TiSn2S2Se4 (Cm), Bi substituting for Se (site 1 of 4), 1 in 12 | HSE06+D3(BJ) (remark: doubtful: it includes the strain energy of another functional's geometry) | substitution energy E_sub: 1.3 eV
YAgSe2 (No. 156) | GGA-PBEsol | mean atomic volume: 25 Å3/atom
InAlTe3 (010) (No. 9), 19.3 Å thick layer | N12-SX | calculated E_gap: 1.5 eV
Gd2CoAl4Ge2 (No. 139) | PBEsol+DMFT | largest lasting magnetic moment of any d shell in the paramagnetic regime: 0.041 μB | largest unscreened (instantaneous) d-shell local moment: 1.297 μB | mass enhancement m*/m: 1.048
LaIrZn (No. 74) | r2SCAN+SOC (remark: doubtful: it relaxed to a cell whose proportions differ from the given one's by over 8%) | mean atomic volume: 19 Å3/atom
TaNb2Mo3 (110) (No. 123), 6.8 Å thick layer | HSE | calculated E_gap: 0.0 eV
Ti2Rh3Cu, thin film exposing the (10-10) face, slab thickness ca. 7 Å, Miller indices {211} in the underlying cubic lattice, Ag substitution at the outermost Cu positions | r²SCAN | E_vac − E_F: 4.0 eV
K4ICl3 (Pm-3m) | r²SCAN | E_form: -2.1 eV per atom
Sc2AsSe, thin film exposing the (11-20) face, slab thickness ca. 10 Å, Miller indices {110} in the underlying cubic lattice, Bi substitution at the outermost Sc positions | r²SCAN | E_vac − E_F: 3.7 eV
CdHg2Zn2Se5 (No. 22), Se-site Sb (Sb_Se) (next to 2 Hg and 2 Zn), substitution level 1/15 | r2SCAN+D3(BJ) | substitution energy E_sub: 2.0 eV
SiS2 (No. 33) | optB88-vdW (remark: doubtful: it includes the strain energy of another functional's geometry) | E_form: -0.8 eV per atom; vs experimental value: SiS2 (Ibam): formation enthalpy = -250.6 kJ/mol (298 K)
GeC (P-6m2), (11-20) surface, 4.8 Å film | GGA-PBEsol | E_vac − E_F: 4.8 eV
RhNi2Al3 (101) (No. 123), 13.8 Å thick layer | HSE (remark: doubtful: it includes the strain energy of another functional's geometry) | surface formation energy: 2.4 J/m^2
wolframite-type ZnWO4, W-site La (La_W), substitution level 1/4 | GGA-PBEsol | net magnetic moment of the simulation cell (spin only): 3 μB | maximum local spin moment: 0.657 μB
PbSbO2Cl (Cmcm) | GGA-PBEsol | Hill shear modulus: 26.41 GPa | VRH-averaged elastic modulus E: 68.83 GPa | ν_VRH: 0.303 | isotropic aggregate V_P: 3.616 km/s | speed of sound (shear waves, polycrystal): 1.922 km/s | elastic Debye temperature θ_D: 242.1 K
Er2RuAu3Sn2 (No. 115) | GGA-PBEsol | ρ: 13.24 g/cm3 | average distance from each atom to its closest neighbor: 2.903 Å | mean Au–neighbor distance (8 nearest neighbors): 2.993 Å | mean Ru–neighbor distance (8 nearest neighbors): 2.913 Å